* Ag$_{2}$ICl (R$\bar{3}$m, #166): HSE06 computed band gap 1.73 eV
* Ca3Ga2N4 (C2/c): HSE06 computed band gap 3.18 eV
* Cs3ScV2O8 (P-3m1): r²SCAN computed band gap 3.54 eV
* SrAu$_{2}$Si$_{2}$ (I4/mmm, #139): GGA-PBE computed band gap 0.00 eV
* TbNiAl (P-62m): r²SCAN (remark: 4f levels left out) computed band gap 0.00 eV
* K$_{6}$Zn$_{2}$O$_{5}$ (C2/m, #12): HSE06 computed band gap 2.94 eV
* ErZn$_{2}$Si$_{2}$ (I4/mmm, #139): r²SCAN (remark: 4f levels left out) computed band gap 0.00 eV
* PuPd2 (I4/mmm): GGA-PBEsol computed band gap 0.00 eV
* Eu$_{2}$PBr (R$\bar{3}$m, #166): r²SCAN+rVV10 computed band gap 0.00 eV
* RbLiZnO2 (C2/c): HSE06 computed band gap 4.08 eV
* Pb$_{2}$InI$_{5}$ (I4/mcm, #140): r²SCAN+rVV10 computed band gap 2.05 eV
* Be$_{4}$Al$_{5}$B$_{11}$O$_{28}$ (P2, #3), start: r²SCAN: GW (G0W0 from r²SCAN) computed band gap 10.55 eV
* Ca$_{2}$(PF$_{6}$)$_{2}$ClF (P$\bar{1}$, #2): HSE06 computed band gap 7.45 eV
* HgTh(AsO$_{4}$)$_{2}$ (I$\bar{4}$, #82): HSE06 computed band gap 3.91 eV
* PdAl$_{3}$ (Cmcm, #63): r²SCAN computed band gap 0.00 eV
* Ba$_{2}$Pb$_{2}$Ti$_{3}$O$_{10}$ (C2, #5): HSE06 computed band gap 3.37 eV